| crystal | space group | case | functional | calculated min. direct gap [eV] | lab value |
|---|---|---|---|---|---|
| LaLuO3 | R-3c | at 4 GPa | revPBE+D3(BJ) | 3.999 | LaLuO3 (perovskite, Pnma) at ambient pressure: optical gap 5.6 eV |